Within r²SCAN+U, Pb2CoTeO6 (P-1, No. 2) is found to have a ⟨q_Bader⟩(Pb) of 1.45 e, a ⟨q_Bader⟩(Co) of 1.48 e, a ⟨q_Bader⟩(Te) of 3.40 e and a ⟨q_Bader⟩(O) of -1.30 e. Within r²SCAN+U, Cu(BF4)F (P4/n, No. 85) is found to have a ⟨q_Bader⟩(Cu) of 1.53 e, a ⟨q_Bader⟩(B) of 2.52 e and a ⟨q_Bader⟩(F) of -0.81 e. NbRu (Pmma) was studied in r²SCAN, where its ⟨q_Bader⟩(Nb) equals 1.13 e and its ⟨q_Bader⟩(Ru) equals -1.13 e. BaNi2In2 (C2/m) was studied in r²SCAN, where its ⟨q_Bader⟩(Ba) equals 1.20 e, its ⟨q_Bader⟩(Ni) equals -0.54 e and its ⟨q_Bader⟩(In) equals -0.06 e. MgV6O15 (Cm, No. 8) was studied in r²SCAN+U, where its ⟨q_Bader⟩(Mg) equals 1.80 e, its ⟨q_Bader⟩(V) equals 2.28 e and its ⟨q_Bader⟩(O) equals -1.03 e. CaIn2Ga4 (Cmcm, No. 63) was studied in r²SCAN, where its ⟨q_Bader⟩(Ca) equals 1.39 e, its ⟨q_Bader⟩(In) equals 0.03 e and its ⟨q_Bader⟩(Ga) equals -0.37 e. Within r²SCAN, MgIn3Ga2 (C2/m, No. 12) is found to have a ⟨q_Bader⟩(Mg) of 1.51 e, a ⟨q_Bader⟩(In) of -0.11 e and a ⟨q_Bader⟩(Ga) of -0.59 e. Within r²SCAN, MgAgAuIn (F-43m, No. 216) is found to have a ⟨q_Bader⟩(Mg) of 1.62 e, a ⟨q_Bader⟩(Ag) of -0.56 e, a ⟨q_Bader⟩(Au) of -1.42 e and a ⟨q_Bader⟩(In) of 0.36 e. Within r²SCAN, La13Gd3O24 (C2, No. 5) is found to have a ⟨q_Bader⟩(La) of 2.10 e, a ⟨q_Bader⟩(Gd) of 2.12 e and a ⟨q_Bader⟩(O) of -1.40 e. TaVCrRu (P4mm, No. 99) was studied in r²SCAN, where its ⟨q_Bader⟩(Ta) equals 0.74 e, its ⟨q_Bader⟩(V) equals 0.82 e, its ⟨q_Bader⟩(Cr) equals -0.30 e and its ⟨q_Bader⟩(Ru) equals -1.26 e. Within r²SCAN, YMg4Rh5 (P4/mmm) is found to have a ⟨q_Bader⟩(Y) of 1.53 e, a ⟨q_Bader⟩(Mg) of 1.58 e and a ⟨q_Bader⟩(Rh) of -1.57 e. Within r²SCAN, KZn4Sb3O12 (R3, No. 146) is found to have a ⟨q_Bader⟩(K) of 0.87 e, a ⟨q_Bader⟩(Zn) of 1.36 e, a ⟨q_Bader⟩(Sb) of 3.04 e and a ⟨q_Bader⟩(O) of -1.29 e.